Within r²SCAN, Bi-substituted SiGe (F-43m, 3.12% Bi occupancy on the Ge site, 7.3×10²⁰ cm⁻³) (ordered alloy, periodic dopants in charge state q = 0, undoped lattice parameters from r2SCAN, w/o SOC) (remark: the same calculation in HSE06 missed its lab check) is found to have a computed shift in bandgap energy from the undoped to the doped crystal (host-like band edges) of -0.050 eV.

Within r2SCAN on HSE06 geometries, the Ga-N pair (Ga_Si–N_O) in alpha-quartz silica (charge +1, spin 1/2, about C1 symmetry, nucleus: N with 1 O at 1.33 Å, 1 Si at 1.82 Å and 1 Ga at 1.95 Å, part of the defect and with the most spin) is found to have an e²Qq/h (¹⁴N) of 4.99 MHz and a spin density integrated over the atom's Voronoi cell of 0.665 electrons.

Within r2SCAN+rVV10, Zr_W with adjacent adsorbed H in monolayer 2H-WS2 without substrate (remark: the same atoms are lower as another defect; such values missed their lab check) is found to have a charge-state transition level (0/−1) referenced to the VBM of 0.70 eV, a charge-state transition level (0/−1) under the CBM of 1.27 eV and a Fermi-level position of the 0/-1 charge-state transition, with the vacuum level as zero of -5.25 eV.

t-ZrO2:Ca (P42/nmc) with 3.12% Ca on the cation sublattice and 1.56% charge-compensating V_O on the O sublattice (coherent with the (111) plane of the polar phase at -2% biaxial strain, in its own most stable orientation, one SQS supercell (Zr31CaO63)) was studied in LDA (remark: the same calculation in r2SCAN+rVV10 missed its lab check; functionals disagree widely), where its mean static dielectric constant at fixed strain equals 37.9, its static relative permittivity perpendicular to the film plane, strain held fixed, 4-fold axis inclined about 55° to the normal equals 47.2, its lowest principal static dielectric constant at constant strain equals 21.5, its intermediate principal static dielectric constant (strain-clamped) equals 35.1 and its largest principal low-frequency dielectric constant, clamped (fixed strain) equals 57.1.

the Al(N(CH3)2)F adspecies on (110)-oriented CoAl ending in a mixed Al/Co layer was studied in rev-vdW-DF2 (remark: this method missed its lab check), where its E_form (ref. Al(s), CH4(g), NH3(g), HF(g), H2(g)) equals -1.72 eV.

Measurements on Mo (Im-3m) find a work function of 4.3 eV (clean surface). Within r2SCAN+rVV10 on rescaled PBEsol geometries, the (523) surface of Mo (Im-3m) (unreconstructed, vicinal to (211)) (remark: not checked against measurements) is found to have a work function φ of 4.24 eV.

monolayer GaSe-type AlS on a polar monolayer of α-In2Se3 (2×2 on √3×√3 cells, rotated by 30°, the polar layer strained to fit, the polar layer's dipole towards GaSe-type AlS, which lies on its fourfold side) was studied in HSE06 on r2SCAN+rVV10 geometries (remark: not checked against measurements), where its valence band maximum relative to the vacuum above (at 0.53 of the way from Γ to K in the supercell's folded zone) equals -5.653 eV, its layer-projected weight of the valence band maximum (VBM) on layer 1 from the bottom equals 100 %, its layer-projected weight of the valence band maximum (VBM) on layer 2 from the bottom equals 0.00 %, its E_CBM − E_vac (top-side vacuum, Γ of the supercell BZ) equals -4.136 eV, its layer 1 contribution to the CBM (layers counted from the bottom) equals 97 % and its layer 2 contribution to the CBM (layers counted from the bottom) equals 3 %.

the gas-phase dissociative electron attachment e⁻ + Mg(NEt2)(OH) → Mg(NEt2) + OH⁻ was studied in PBE0-D3(BJ)//ωB97X-D3(BJ) (remark: not checked against measurements), where its Eth (thermochemical, 0 K) equals 2.90 eV.

layered hexagonal AlN doped with 8.33 cat% La, held flat (epitaxially strained to the (0001) plane of the wurtzite phase at +2% biaxial strain, single Al44La4N48 SQS) was studied in r2SCAN+rVV10, where its volume per cation equals 20.77 Å³, its axial ratio equals 1.406 and its half the trace of the in-plane stress tensor (tensile positive) equals -15.2 GPa.

[Ta(C3H2O4)(OH)3(H2O)] dissolved in water (distorted octahedral, singlet, ligand bound by 2 carboxyl O; ligand, in any protonation state: malonate) was studied in ωB97M-V/SMD//B3LYP-D4 with no outer waters, where its E_HOMO equals -10.367 eV, its orbital energy of the possibly diffuse LUMO equals 0.627 eV, its solvation energy ΔE_solv in implicit solvent equals -180.0 kJ mol⁻¹ and its total dipole moment equals 13.06 D.

The reaction Al* + F* + Hacac(g) → Al(acac)* + HF(g) at a top Al atom (originally bonded to 2 O and 2 F) on a-Al2O3 surface, F surface density 7.2 nm⁻² (1.11 nm² surface cell) was studied in HSE06-D3(BJ)//r2SCAN+rVV10 (remark: not checked against measurements; one patch of a glass that a learned potential made; the surface is metastable, as it has a lower form), where its reaction energy of the ligand's uptake equals -0.76 eV.

Within r2SCAN+rVV10, isolated Pt atom on substrate-free single-layer h-BN with a 21.8° misorientation tilt boundary of pentagons and heptagons having homonuclear B-B bonds (as adsorbed, bottom-side approach) is found to have a Bader charge of Pt of -0.94 e, a Hirshfeld moment on Pt of 0.00 μ_B, a total magnetic moment of 0 μ_B and a shortest Pt-B distance of 1.97 Å.

the aqueous cleavage of the Si-Cl bond of Si(OSiH3)(OH)2-Cl (a cluster model of SiO2 with leftover Cl) by water (helped by HF) (adduct-free direct alternative to the lowest reaction path identified, at 1 M etchant with 3 more explicit waters) was studied in PBE0-D3(BJ)/SMD//B3LYP-D4 (remark: this method missed its lab check), where its activation free energy at 25 °C (largest rise from the reactants or any earlier minimum) equals 56.2 kJ mol⁻¹.

an adlayer of dmap on Si-terminated NiSi2(111) (1.15 nm² cell, dmap: 1-dimethylamino-2-propoxide) was studied in RPBE//rev-vdW-DF2 (remark: not checked against measurements; the surface itself rearranges; a forced packing, past saturation), where its average formation energy per adsorbate at a coverage of 6.1 nm⁻², relative to gas-phase CH4, H2O, NH3 and H2 equals 8.06 eV.

Within r²SCAN, cleavage along the (01-12) plane of bismuth (R-3m) (A7 crystal structure, cut where the interlayer distance is 3.07 Å) is found to have a traction at a rigid opening displacement of 1.05 Å of 5.00 GPa, a traction at a rigid opening displacement of 1.4 Å of 3.36 GPa, a traction at a rigid opening displacement of 1.9 Å of 1.68 GPa, a traction at a rigid opening displacement of 2.6 Å of 0.55 GPa and a traction at a rigid opening displacement of 3.6 Å of 0.12 GPa.

Within r2SCAN+rVV10, near-interface regular Ga–O bond, a-HfO2 on a-InGaZnO4 (1.4 Å into the amorphous InGaZnO4 from interface 2, total charge 0, reaction: among the atoms of Ga-O + H2, a step that breaks Ga-O and H-H and forms Ga-O, In-H, Zn-O and O-H) (remark: one path at one site in one model; a more direct path may be much lower; not checked against measurements) is found to have a transition-state energy relative to the isolated neutral site and gas-phase H2 of 2.20 eV.

Within r2SCAN with HSE06 band edges, a Zr dopant on a Cu site in cuprite cuprous oxide (remark: spin-orbit coupling matters here, and is left out; less sure for a partly filled d or f shell; an unsure finite-size correction) is found to have a charge-state transition level (+3/+1) referenced to the VBM of 0.65 eV and a charge-state transition level (+3/+1) under the CBM of 1.38 eV.

An O atom (neighbours Ga at 1.84 Å (which has 3 O), Ga at 1.87 Å (4 O), Zn at 2.09 Å (5 O); 2.57 Å from the defect) at an O vacancy (charge +1; the missing O was bonded to 2 Ga and 2 Zn; nearest metals Zn at 1.9 Å, Ga at 2.0 Å, Ga at 2.5 Å, Zn at 2.6 Å and Zn at 3.1 Å) in amorphous Ga-Zn-O with Ga:Zn = 1:1 was studied in LAK on r2SCAN geometries (remark: not checked against measurements; a learned potential made the glass; this form is never the stable one in HSE06), where its ¹⁷O isotropic hyperfine coupling constant equals -58.4 MHz, its smallest-magnitude principal value of the ¹⁷O hyperfine tensor equals -50.2 MHz, its intermediate-magnitude principal value of the ¹⁷O hyperfine tensor equals -50.6 MHz and its principal value of A(¹⁷O) with the largest magnitude equals -74.3 MHz.

Within r²SCAN, interstitial H near the interface of HfO2 on Si(001) (6.9 Å into the amorphous HfO2 from interface 2, the lower (001) face of Si against HfO2, bonded to 1 O at charge +1, bonded to 2 Hf at charge -1) (remark: one site in one model; shallow levels aren't counted) is found to have an equilibrium charge state for any Fermi level position in the Si gap of 1 e.

Within ωB97M-V without VV10//ωB97X-D3(BJ), gaseous MeOH (name: methanol) is found to have a permanent dipole moment of 1.68 D and an orientationally averaged static electronic polarizability of 3.15 Å³.

Within PBEsol + Boltzmann transport, Al-terminated D022 Al3Nb(101) with a flat, clean surface ((Nb) subsurface layer 0.88 Å below the top layer as cut, p(1×1) cell) (remark: the same calculation in r2SCAN missed its lab check on pure metals) is found to have a surface diffuseness 1 − p (0 = fully specular) of 0.509, a ⟨Δρ·d⟩ per surface, average over current directions, thick film of 70.85 μΩ cm nm, a dρ/d(1/t) per surface in the thick-film limit, J ∥ [010] of 29.57 μΩ cm nm, a dρ/d(1/t) per surface in the thick-film limit, J ∥ [10-1] of 111.15 μΩ cm nm, a pre-relaxation diffuseness 1 - p of electron scattering (0 if perfectly specular) of 0.503 and a thickness-normalised excess resistivity Δρ·d for one surface of a thick film, 100% diffuse scattering of 139.25 μΩ cm nm.

Within r²SCAN, Ni on N's site in WN (Pm-3m) (remark: not checked against measurements) is found to have a dissolution energy of Ni with bulk Ni and N2 as reference states of 2.96 eV.

Within optB88-vdW//rev-vdW-DF2, SiI2N(CH3)2(ads) on TaSi2(10-12) with Si termination (remark: the same calculation in rev-vdW-DF2 missed its lab check) is found to have a formation energy against CH4(g), NH3(g), SiH4(g), HI(g) and H2(g) of -1.83 eV.

gaseous CF3C(O)C(CF3)2 was studied in ωB97M-V//ωB97X-D3(BJ) (remark: not checked against measurements), where its EA_ad equals 4.11 eV.